Computed values

LiBO2 [I-42d], ion: Li, by: vacancy / the learned potential PET-MAD (on structures that it relaxed and DFT didn't) / MLIP energy barrier for lithium migration via the vacancy mechanism 0.19 eV / ML-potential V_Li diffusion barrier E_mig for transport in all three directions 0.19 eV
MgZn2-type SmRu₂ / DFT-PBE / ρ 10.61 g/cc / formation energy with respect to competing phases -76 meV per atom / DOS at E_F 1.16 per eV per atom
EuMo2Si2B4 [Immm] / DFT-PBE / ρ 6.53 g/cc / formation energy with respect to competing phases 248 meV per atom / cohesive energy 5.67 eV per atom / DOS at E_F 0.51 per eV per atom
cesium fluorosilicate (Cs₂SiF₆) [No. 186] / DFT (r2SCAN) / formation enthalpy -3.42 eV per atom [experiment: Cs2SiF6 (Fm-3m): formation enthalpy -2801 kJ/mol (298 K)]
Cs2AgCuO2 [C2/m] / DFT (r2SCAN) / magnetic moment 0.00 Bohr magnetons per atom
Cs2SnAs2 [Ibam] / AFQMC on the volume (against r2SCAN+rVV10) / ΔV/V (AFQMC − DFT) 0.1 %
Be₂CoO₃ [No. 36] / r2SCAN+U / formation enthalpy -2.42 eV per atom
LiMnWCl6 [P312] / r2SCAN+U (remark: the magnetic order is undecided) / max. atomic moment 4.49 μ_B / magnetization 0.11 T / magnetic energy difference ΔE = E_other − E_FM (lowest-energy other order) -5 meV per magnetic atom
NaCuF₅ [No. 4] / DFT (r2SCAN) / formation enthalpy -1.80 eV per atom
La₃Re₂O₁₀ [No. 12] / DFT-PBE / max. atomic moment 0.15 μ_B / magnetization 0.00 T / magnetic energy difference ΔE = E_other − E_FM (lowest-energy other order) -1 meV per magnetic atom
ordered Na₀.₅Li₀.₅BeN [No. 2] / r2SCAN+rVV10 / elastic shear modulus 49 GPa / Young's modulus (Y) 124 GPa
RbAuO [I4/mmm] / DFT (r2SCAN) / average volume per atom 24.1 Å^3/atom